| crystal | symmetry | case | functional | work function [eV] | experimental value |
|---|---|---|---|---|---|
| (104)-oriented Mn3Cu surface | P4/nmm | - | r²SCAN | 4.32 | - |
| (10-12)-oriented Ta4Rh3 surface | P6/mmm | - | r²SCAN | 4.29 | - |
| WPt3 | C2/m | (20-1) surface | r²SCAN | 5.17 | - |
| AcNiC2 | Amm2 | (100) surface, no spin | GGA-PBEsol | 2.55 | - |
| (110)-oriented ordered Hf0.5Zr0.5Ni3 surface | Fm-3m | spin polarization neglected | GGA-PBEsol | 4.39 | - |
| ReGaSi | Fdd2 | (010) surface | r²SCAN | 4.50 | - |
| (0001)-oriented cobalt diselenide surface | P-3m1 | spin polarization neglected | r²SCAN+rVV10 | 5.81 | - |
| (001)-oriented Ti6Al2Ge4C3 surface | C2/c | - | r²SCAN | 4.77 | - |
| (101)-oriented FeCo2Si3 surface | Pnma | - | r²SCAN | 4.97 | - |
| CaAuH | Cmcm | (041) surface | r²SCAN | 3.60 | - |
| (001)-oriented ZrIrHg surface | Cmcm | - | LDA | 4.79 | - |
| (001)-oriented Ti2Ir3Al surface | C2/m | - | r²SCAN | 4.75 | - |
| Co7Ni2 | P-31m | (2-1-11) surface | r²SCAN | 5.00 | - |
| (0001)-oriented HgZr4N3 surface | P6_3/mmc | - | r²SCAN | 4.00 | - |
| (110)-oriented cubic perovskite SrNbO3 surface | - | - | r²SCAN | 2.86 | - |
| (100)-oriented NaCl-type erbium monoantimonide surface | - | - | r²SCAN | 4.12 | - |
| (0001)-oriented NaMgHf2AuB5 surface | P-3m1 | - | r²SCAN | 3.30 | - |
| (110)-oriented TaPt2 surface | Immm | - | r²SCAN | 4.96 | - |
| (115)-oriented InTh5Te4 surface | P2/m | - | r²SCAN+rVV10 | 2.93 | - |
| (110)-oriented ThCu4Au surface | F-43m | - | r²SCAN | 4.14 | - |
| Pt4AgAu | C2/m | (001) surface | r²SCAN | 4.94 | - |
| (20-21)-oriented Fe3GaSi2 surface | P6/mmm | - | r²SCAN | 4.58 | - |
| (0001)-oriented Hf11N12 surface | R-3m | - | r²SCAN | 6.77 | - |
| (0001)-oriented TlHf2BTe2 surface | P-3m1 | - | r²SCAN+rVV10 | 2.87 | - |
| (001)-oriented LiNb2S4 surface | C2/m | - | r²SCAN+rVV10 | 3.61 | - |
| (22-43)-oriented C40 titanium disilicide surface | P6_222 | - | r²SCAN | 4.15 | TiSi2 (Fddd): work function 3.95 eV |
| (01-14)-oriented Pt2Ti5N4 surface | P-3m1 | - | LDA | 3.84 | - |
| CaCoNiSi2 | I-4m2 | (116) surface | r²SCAN | 3.78 | - |
| (010)-oriented Ta17C9N10 surface | C2/m | - | r²SCAN | 3.33 | - |
| (105)-oriented La9Pt26B10 surface | I4/mmm | - | r²SCAN | 3.92 | - |
| (001)-oriented Ta2NbW4Re2 surface | I4/mmm | - | r²SCAN | 2.67 | - |
| (0001)-oriented bismuth monotelluride surface | P-3m1 | - | GGA-PBEsol | 4.61 | - |